interstitial Rh atom in a-SiOₓ (x = 1.5), mean over cells' lowest sites; DFT-r2SCAN (remark: not checked against measurements; the glass is a bond-switching model); transition level above valence band (+1/0) 1.22 eV; transition level above valence band (0/-1) 1.63 eV
sphalerite-type cadmium telluride, silver substitutional on cadmium (Ag$_{\mathrm{Cd}}$), net spin 1 μB at charge 0 and 0 μB at charge -1; DD-r2SCAN; transition level above valence band (0/-1) 0.27 eV; transition level below conduction band (0/-1) 1.53 eV [experiment: CdTe (F-43m): defect level above the valence band = 0.107 eV (for Ag, acceptor, Cd site), defect level above the valence band = 0.107 eV (for Ag, acceptor, substitutional on Cd site)]
rhombohedral LaAlO3 in R-3c, Sr on La's site next to interstitial H, in its lowest form at each charge; DFT-r2SCAN (remark: the pair may not be bound; not checked against measurements); transition level above valence band (0/-2) 3.63 eV
rhombohedral molybdenum disulfide, gold substitutional on molybdenum (Au$_{\mathrm{Mo}}$); DD-RSH-CAM (remark: spin-orbit coupling matters here, and is left out; less sure for a partly filled d or f shell; a charge may not be stable); transition level above valence band (-1/-2) 1.11 eV; transition level below conduction band (-1/-2) 0.21 eV
corundum (alumina), carbon substitutional on oxygen (C$_{\mathrm{O}}$), net spin 1 μB at charge +1 and 2 μB at charge 0; HISS (remark: one charge is never the lowest (negative U); this method missed its lab check); transition level above valence band (+1/0) 3.35 eV; transition level below conduction band (+1/0) 6.10 eV
HfZrO4 in Pc, F on O's site next to Ta on Hf's site, an ordered alloy, in its lowest form at each charge; DD-r2SCAN (remark: the pair may not be bound; its two charges lie on unlike sites or axes; not checked against measurements); transition level above valence band (+2/+1) 4.77 eV; pressure coefficient of the transition level's height above the valence band (+2/+1) 4 meV/GPa; pressure coefficient of the transition level's depth below the conduction band (+2/+1) 10 meV/GPa
ordered Ga$_{0.875}$Al$_{0.125}$As in F$\bar{4}$3m, #216, hydrogen at an interstitial site (H$_{\mathrm{i}}$), an ordered alloy; DFT-HSE06 (remark: a lower state may be missing; spin-orbit coupling matters here, and is left out); transition level above valence band (+1/-1) 0.84 eV; transition level below conduction band (+1/-1) 0.64 eV
Si replacing one Sn atom in isolated 1L puckered SnSe; r2SCAN+rVV10 (remark: one charge is never the lowest in HSE06 (negative U); such values missed their lab check); transition level above valence band (+1/0) 0.04 eV; transition level below conduction band (+1/0) 1.35 eV; transition level relative to the vacuum level (+1/0) -4.61 eV